Calculated properties

Task: estimate the ωB97X-D3(BJ) result for the MoO2Br2 + SiH(CH3)3 → MoH(O)2Br + SiBr(CH3)3 TS (ligand exchange, gas phase) (on the S = 0 spin surface).
Answer: interatomic distance R(Mo-Br) of the cleaving bond 2.59 Å, Mayer bond order of the scissile molybdenum–bromine bond 0.69, interatomic distance R(Si-H) of the cleaving bond 1.74 Å, Mayer bond order of the scissile silicon–hydrogen bond 0.33, d(Mo–H) of the forming bond 1.76 Å and Mayer bond order of the developing molybdenum–hydrogen bond 0.54

Task: estimate the HSE result for a regular Si-Si bond with added F near the interface of Si4O5N2 on Si(001) (1.0 Å into the Si from interface 1) (remark: one site in one model; not checked against measurements).
Answer: dissociation energy to release a free F atom with the Fermi level at the VBM of Si (positive if bound) 4.91 eV and fluorine binding energy referenced to the free atom for a Fermi level in the middle of the silicon band gap (positive when bound) 4.34 eV

Task: estimate the ωB97X-D3(BJ) result for gaseous Nb(NtBu)H2 (name: (tert-butylimido)dihydridoniobium).
Answer: ZPE 3.780 eV

Task: estimate the binary-encounter-Bethe (BEB) theory on Hartree-Fock orbitals with an ωB97M-V threshold result for gaseous ZrCp(NH2) (name: amido(cyclopentadienyl)zirconium) (remark: not checked against measurements; Hartree-Fock's electronic state may differ from DFT's).
Answer: maximum total electron-impact ionization cross section 19.1 Å² and electron energy at which the ionization cross section peaks 68 eV

Task: estimate the r2SCAN on r2SCAN+rVV10 geometries result for a vacuum-separated Hf0.5Zr0.5O2 (-101) slab containing 8 cation layers and constructed from the monoclinic structure (space group P21/c) (Hf and Zr alternating plane by plane, 3 surface O swapped for 2 F apiece on each side of a cell of area 35 Å²) (remark: not checked against measurements).
Answer: E_surf (mean of both faces, relative to the crystal and free HF and H2O at 0 K) -1.04 J m-2, energy with respect to the bulk monoclinic (P21/c) phase and isolated HF and H2O molecules at 0 K -285.5 meV per cation, total-energy change per oxygen atom of the bare film replaced by 2 F, with uptake of HF and release of H2O (exothermic if negative) -1.875 eV and absolute value of the vacuum-level discontinuity across the film 0.00 eV

Q: What does r2SCAN-D4//ωB97X-D3(BJ) give for gaseous GeH3(vinyl) (name: vinylgermane) (remark: not checked against measurements)?
A: The first vertical ionization energy is 9.93 eV and the IP_ad is 9.38 eV.

Task: estimate the ωB97M-V//ωB97X-D3(BJ) result for the gas-phase ion-pair formation e⁻ + tmeda → CH3NCH2CH2N(CH3)2⁺ (rearranged) + CH3⁻ + e⁻ (parent molecule: tetramethylethylenediamine) (remark: not checked against measurements).
Answer: thermodynamic energy threshold E_thr at 0 K 8.00 eV

Q: What does scalar-relativistic ωB97M-V give for a pair of neutral Zr and Tc atoms in vacuum (lowest electronic state found, relative to the separated-atom limit) (remark: not checked against measurements)?
A: The interaction energy ΔE_int at 1.3 Å is 34.71 eV, the interaction energy ΔE_int at 1.4 Å is 18.08 eV, the interaction energy ΔE_int at 1.5 Å is 8.008 eV, the interaction energy ΔE_int at 1.6 Å is 2.122 eV, the interaction energy ΔE_int at 1.8 Å is -2.508 eV and the interaction energy ΔE_int at 2 Å is -3.343 eV.

Q: What does CCSD(T)//ωB97X-D3(BJ) give for the gas-phase dissociation AlH3(PMe3) → AlH2(PMe3) + H (remark: not checked against measurements)?
A: The bond cleavage energy at 0 K is 3.59 eV.

Task: estimate the transition-state theory on r2SCAN+rVV10 result for HfI4 adsorbed on a full inhibitor layer of butylphosphonic acid (bound by BuPO3H2 → PC4H10O3* + ½ H2; 5.7 per nm²), less one molecule per cell, on clean Ru(0001) surface (surface cell area 1.57 nm², p = 10 Pa) (remark: not checked against measurements; the reference layer relaxed to a lower form; with estimated vibrations).
Answer: log10 of the equilibrium fractional coverage of the molecular (non-dissociated) precursor state at 250 °C, ignoring its reactions -10.1

Q: What does HSE give for a B_Si center in α-Si3N4 (Wyckoff position 6c, 4-fold coordinated by N, mean distance 1.73 Å, elemental reservoirs) (remark: not checked against measurements)?
A: The energy of defect formation with the Fermi level at the gap centre is 1.03 eV, the q minimizing the formation energy E_f(q) at EF = Eg/2 above the VBM is -1 e, the formation energy in the 0 charge state with the Fermi level at the valence band maximum is 3.20 eV and the formation energy in the -1 charge state with the Fermi level at the valence band maximum is 4.10 eV.

Task: estimate the LDA result for wurtzite ZnO with a Mg cation site fraction of 50% and every dopant column along c fully occupied (Zn24Mg24O48 supercell, zero stress) (remark: not checked against measurements).
Answer: squared thickness-mode coupling factor k_t² 14.9 %

Q: What does r2SCAN + T-matrix give for a Si_N center in c-BN (charge state +2, 3 unpaired electrons) (remark: not checked against measurements; the defect's scattering is probably a little low; a weak resonance can come from the cell's size; leaves out scattering by the defect's spin or reorientation)?
A: The frequency of resonant phonon scattering is 9.8 THz.

Task: estimate the TASK on r2SCAN geometries result for β-Ga2O3 (C2/m) containing F_O defects at 6.3×10²⁰ cm⁻³ (1.11% of all O sites) (neutral dopant in a periodic supercell, site coordinated by 3 Ga (1 tetrahedral), undoped r2SCAN lattice parameters, Cs site symmetry, without SOC) (remark: the same calculation in HSE06 missed its lab check; another form is close in energy, and other methods may prefer it).
Answer: calculated ΔEg on doping (host-like band edges) -0.054 eV

Q: What does HSE06 on r2SCAN geometries give for interstitial Mg at the threading edge (a-type) dislocation in GaN [P63mc] (Burgers vector 1/3⟨11-20⟩, line along [0001], glide plane (1-100), core structure: 8 ring, one defect per 10.4 Å of line) (remark: not checked against measurements)?
A: The equilibrium charge state q at the dislocation core for EF = E_VBM + Eg/2 is 0.00 e, the stable q (bulk site, EF − EV = Eg/2) is 2 e, the ε(+2/0) − E_VBM,bulk at the core is 1.58 eV, the ε(0/-1) − E_VBM,bulk at the core is 2.30 eV and the ε(-1/-2) − E_VBM,bulk at the core is 2.33 eV.

Task: estimate the optB86b-vdW result for a 5-layer stack of WSe2 in AbA BcB CbC AcA CaC stacking (stacking sequence read from the bottom up, capital letters denote anions) (remark: not checked against measurements).
Answer: difference in mean electrostatic potential at the atomic sites (layer 2 minus layer 1, counted from the bottom) -40.3 mV, difference in mean electrostatic potential at the atomic sites (layer 3 minus layer 2, counted from the bottom) 0.0 mV, difference in mean electrostatic potential at the atomic sites (layer 4 minus layer 3, counted from the bottom) 49.1 mV and difference in mean electrostatic potential at the atomic sites (layer 5 minus layer 4, counted from the bottom) -8.2 mV

Q: What does HSE06 on r2SCAN+rVV10 geometries give for La,F-codoped polar orthorhombic ZrO2 (Pca2₁) with La on 12.5% of cation sites and F on 6.25% of anion sites (zero stress, one Zr28La4O60F4 SQS supercell, coherent switching path through the t-phase)?
A: The calculated energy band gap (at the transition state) is 5.61 eV.

Task: estimate the r²SCAN result for Cl on O's site in amorphous In-Ga-Zn oxide (In:Ga:Zn = 1:2:1) (at an O site originally bonded to Ga at 1.95 Å, Ga at 1.98 Å, Zn at 2.03 Å, In at 2.16 Å) (remark: a learned potential made the glass; not checked against measurements; one site in one model; in a larger cell the conduction band may take its electrons).
Answer: trap depth Ec − Et (-1/+1) -0.70 eV

Q: What does HSE give for a W_Ga center in InGaZnO4 [No. 10] (cation-ordered cell, minimum-energy defect configuration for every charge state) (remark: not checked against measurements)?
A: The trap level Et − Ev (+1/+2) is 2.99 eV, the pressure coefficient of ε(+2/+1) − EV is -17 meV/GPa and the d[EC − ε(+2/+1)]/dP is 40 meV/GPa.

Task: estimate the DD-RSH-CAM result for a P_Ge center in α-GeSe (remark: this method missed its lab check).
Answer: highest stable charge state 1 e and lower end of the stable charge-state range -1 e

Task: estimate the PBEsol with a finer k-mesh on r2SCAN+rVV10 geometries result for a shorted capacitor of polar (Pca21) HfO2 (001) between N-ended NbN(111) electrodes (8 cation planes thick, rock-salt NbN strained to fit the film, abrupt single-domain model, polarization counted from cubic fluorite) (remark: the same calculation in HSE06 missed its lab check; an electrode reconstructed).
Answer: electron Schottky barrier height with polarization pointing away from the interface 2.75 eV, electron Schottky barrier height with polarization pointing toward the interface 3.67 eV, Schottky barrier for holes ΦBp (P away from the contact) 1.74 eV and p-type Schottky barrier with polarisation pointing towards the interface 0.82 eV

Q: What does ωB97M-V//ωB97X-D3(BJ) give for the gas-phase dissociation ZrCpBr2⁺ → ZrBr2⁺ + Cp (remark: not checked against measurements)?
A: The energy of dissociation at 0 K is 5.07 eV.

Q: What does rev-vdW-DF2 give for the adsorbed acetylacetonato complex Rh(C2H4)2(acac) on Rh(211) (acac: acetylacetonate)?
A: The shortest Rh(adsorbate)–Rh(surface) bond length is 2.72 Å, the d_min(C–Rh), adsorbate C to surface Rh is 2.19 Å, the d_min(H–Rh), adsorbate H to surface Rh is 1.84 Å, the d_min(O–Rh), adsorbate O to surface Rh is 2.07 Å, the d_max(Rh-C) within the adsorbate is 2.19 Å and the longest C-C bond length in the adsorbate is 1.51 Å.

Q: What does optB88-vdW//rev-vdW-DF2 give for MoBr/t-MoSi2(112) (Si-terminated) (remark: the same calculation in rev-vdW-DF2 missed its lab check)?
A: The formation energy relative to Mo(s), HBr(g) and H2(g) is -1.61 eV.